Calculated properties

According to ωB97X-D3(BJ), the gas-phase protolysis Mo(NH2)3Cl2 + NH3 → Mo(NH2)4Cl + HCl has a molar reaction entropy ΔrS at T = 298 K and p = 1 bar of 13.5 J/(mol K) and a ΔZPE of reaction of -13.1 kJ/mol.
At the binary-encounter-Bethe (BEB) theory on G0W0 levels//ωB97X-D3(BJ) level, gaseous ZrMe4 (name: tetramethylzirconium) (remark: not checked against measurements) shows a total EI cross section (70 eV) of 19.2 Å², a total EI cross section (100 eV) of 18.4 Å², a total EI cross section (200 eV) of 14.2 Å², a total EI cross section (500 eV) of 8.16 Å² and a total EI cross section (1000 eV) of 4.91 Å².
According to HSE06-D3(BJ)//r²SCAN+rVV10 with a CCSD(T) cluster correction, the etch step (*Si)2(*SiH)Si• + SF4(g) → (*Si)2(*SiH)SiF + SF3(g) (the dangling bond taking F from SF4) on Si(100)-(2×1), with one H on each dimer atom (1.18 nm² cell) (remark: not checked against measurements) has an adsorption energy of the pre-reaction complex (negative if exothermic) of -0.27 eV.
According to rev-vdW-DF2//r²SCAN+rVV10, CF₂ on an initially clean, non-crystalline Al₂O₃ surface (non-dissociative adsorption, θ = 0.90 nm⁻²) (remark: not checked against measurements; one small patch, and a learned potential made the glass; at best metastable, as a reacted form is lower in r2SCAN+rVV10) has a ΔE_ads (negative means binding) of -1.55 eV.
According to HISS, V_O defect in the interface region of HfO₂ on Si(001) (2.7 Å into the amorphous HfO2 from interface 1, the upper (001) face of Si against HfO2, total charge 0, reaction: the O vacancy + H2 → 2 H on its cations) (remark: one path at one site in one model; the start was held apart, and is no minimum; the H2 is bound to the site; a doubtful saddle; no saddle lies above both ends; not checked against measurements) has a forward activation energy of 0.00 eV.
At the rev-vdW-DF2//r²SCAN+rVV10 level, the etch step Cl2(g) → 2 Cl (together on the site's own Si), with the surface's Ge-Si (the named bond) and Si-Cl parted, and Ge-Cl formed (the first reaction of Cl2 near the Si-Ge back bond of (*Ge)(*Si)SiCl2; once the site has reacted with 1 Cl2) on Si₀.₅Ge₀.₅(100)-2×1 capped with one Cl per dimer atom (lateral cell area of 1.22 nm²) (remark: r2SCAN+rVV10 missed its lab check on barriers; a higher saddle may lie on the way; another bond may react more easily; includes the strain of a crowded layer; one random arrangement of the alloy) shows an E(TS) − E(adsorbed state) of 0.65 eV, a TS energy relative to separated reactants of 0.45 eV, a backward reaction barrier of 2.35 eV and a maximum energy climb along the reaction path, from any state to a later one of 0.65 eV.
According to scalar-relativistic MP2, a free pair of neutral rhenium and iridium atoms (head-on impact, CM-frame energies, lowest electronic state obtained) (remark: not checked against measurements; lacks spin-orbit coupling, which matters here) has a classical turning point at 30 eV of 1.429 angstrom.
According to HSE06 (partly with r²SCAN force constants) + T-matrix and Boltzmann transport, a Fe interstitial defect in wurtzite gallium nitride (space group P6₃mc) (orientation-averaged, defect charge +2, spin moment 4 μB, concentration 1·10²⁰ cm⁻³, neglecting scattering by free electrons and holes) (remark: the same calculation in r2SCAN missed its lab check on dopants that give free carriers; the defect's scattering is probably a little low; leaves out scattering by the defect's spin or reorientation; the force constants are rough) has a κL (300 K, boundary MFP 20 nm) of 14.1 W/mK, a κL (300 K, boundary MFP 100 nm) of 26.6 W/mK and a κL (300 K, boundary MFP 1000 nm) of 45.8 W/mK.
According to DFT-HSE06, a Sr–Li defect pair (Sr_Hf–Liᵢ) in m-hafnium oxide (total magnetic moment 1 μB for q = 0 and 0 μB for q = -1, metastable configuration at q = -1) (remark: one charge is never the lowest (negative U); the host also self-traps holes; from an extrapolated curve; such barriers missed their lab check, and real ones can be far lower) has a classical hole capture barrier at charge -1 from the configuration coordinate diagram of 0.03 eV and a hole capture barrier from Marcus theory (initial charge state -1) of 0.04 eV.
According to HSE06+D3(BJ), an O dangling bond (backed by one Hf) with Cl in place of the O near the interface of amorphous HfO2 on monolayer MoS2 (2.0 Å into the amorphous HfO2 from interface 1) (remark: one site in one model; shallow levels aren't counted) has an energetically favored charge state across the whole bandgap of monolayer (ML) MoS₂ of 0.00 e.
At the r²SCAN+rVV10 level, the band of the bend of OH bonded to Al and Si (one mode per cell) at the reacting site after the step O-SiMe3* + AlMe2(OiPr) → O-AlMe(OiPr)* + SiMe4 (earlier: SiMe3(NMe2) binds at O-H and loses NMe2 as HNMe2) on α-cristobalite SiO₂(101) surface with 4.9 single silanol groups per nm² (lateral cell size 1.6 nm²) (remark: the product may have lower forms) shows a band composition (share of the assigned motion) of 59 %.
According to DD-PBE0 on HSE06 geometries, a Ca–vacancy defect pair (Ca_Y–v_O) in cubic yttrium oxide (space group Ia3̄) (charge 0, spin 1/2, on the Y site with 6 O at a mean 2.28 Å, about C1 symmetry, nucleus: Ca with 5 O at 2.27 to 2.36 Å, part of the defect, 4.22 Å from the atom with the most spin) (remark: the isotropic part lacks core polarization) has an isotropic hyperfine coupling constant a_iso of ⁴³Ca of -20.4 MHz and an anisotropic ⁴³Ca hyperfine constant b (A∥ = a + 2b) of -2.36 MHz.
At the r²SCAN+rVV10 level, Pb-doped CaTiO₃ perovskite (6 Pb replacing Ca per 8 f.u.) (single quasirandom supercell optimized at zero stress, Pmm2, pseudocubic axes ordered a ≤ b ≤ c) (remark: not checked against measurements; functionals give different forms of the perovskite cell; includes local shifts around the defects) shows an avg. Ti polar shift ∥ a of 0.000 angstrom, a mean Ti polar displacement ⟨ub⟩ of 0.000 angstrom and a polar displacement parallel to c averaged over titanium sites of 0.388 angstrom.
At the optB88-vdW//rev-vdW-DF2 level, the reaction HI* → H* + I* on Si-terminated MnP-type RhSi(011) (axes b < a < c) precovered with 8.8 I per nm² (1.58 nm² cell) (remark: not checked against measurements; the layer rearranges into a higher form than its reference, and a lower one may exist) shows a reaction energy for separately adsorbed reactants and products of 0.21 eV.
According to DFT-r2SCAN, an O atom (bonded to 2 Ga and 1 Zn; 3.27 Å from the defect) at interstitial H (charge -1; as H on metal; nearest metals Zn at 1.6 Å, Zn at 1.7 Å, Zn at 2.8 Å, Ga at 3.0 Å and Zn at 3.1 Å) in non-crystalline Ga-Zn oxide of metal composition Ga:Zn = 2:1 (remark: such values missed their lab check; a learned potential made the glass; usually not the lowest form at this charge) has a ¹⁷O quadrupole coupling C_Q (eQV_zz/h) of 5.09 MHz and an asymmetry ηQ of the quadrupole coupling tensor of 0.87.
According to r²SCAN+rVV10//rev-vdW-DF2, the reaction CH3OH* → CH3O* + H* on Al/Cu-terminated θ-CuAl2(101) (remark: the same calculation in rev-vdW-DF2 missed its lab check) has an energy barrier for the surface reaction from the adsorbed initial state of 0.48 eV and an Ea,app (from the gas-phase reactant) of -0.35 eV.